Computed values

| Compound | Symmetry | Case | Theory | Remark | Maximum site-projected spin moment [μB] |
|---|---|---|---|---|---|
| CrSb3Se8 | R-3m, rhombohedral | - | HSE06 | - | 3.009 |
| SrCuF4 | I4/mcm, tetragonal | - | LDA | - | 0.001 |
| NaNpCO5 | Pmn2_1, orthorhombic | - | PBEsol | - | 1.514 |
| BaMnF4 | Cmc21 | (010) surface, 7.5 Å film | PBEsol | not the ground state | 4.229 |
| (110) BaSrCrO4 surface | P2_1/m, monoclinic | 8.0 Å thick film | r2SCAN+rVV10 | - | 1.589 |
| β-V2O5 | - | Ge_{O} (site 5 of 5), 1 in every 20 substituted | B3LYP | doubtful: differences from other cells or methods may come from unequal k-meshes, smearings or other settings | 0.837 |
| (110) K2RuBr6 surface | C2/m, monoclinic | 11.7 Å thick film | r2SCAN+D3(BJ) | - | 1.507 |
| Cs2SrMnBr6 | P-3m1 | - | HISS | - | 4.710 |
| (010) MnBiS2Cl surface | Pnma, orthorhombic | 7.7 Å thick film | HSE06 | not the ground state | 4.525 |
| (110) Sc3CoZn2 surface | P4/mmm, tetragonal | 6.8 Å thick film | PBEsol | doubtful | 0.000 |
| MnCoPd6 | P4/mmm, tetragonal | neutral V_{Co}, supercell of 32 atoms | HSE06 | - | 4.435 |
| VS2N3Br2 | P-1 | neutral S vacancy (site 1 of 2), 32-atom cell | rVV10 | doubtful: differences from other cells or methods may come from unequal k-meshes, smearings or other settings | 1.015 |
| Bi2MnNiO6 | P2_1/c, monoclinic | - | r2SCAN+rVV10 | - | 2.741 |
| CsCr5Se8 | C2/m, monoclinic | - | r2SCAN | - | 3.198 |
| ordered Sc0.625Al0.375N | P4mm, tetragonal | neutral V_{Al} (site 2 of 2), supercell of 32 atoms | PBEsol | - | 0.140 |
| VP2O7 | P1 | - | r2SCAN | - | 0.784 |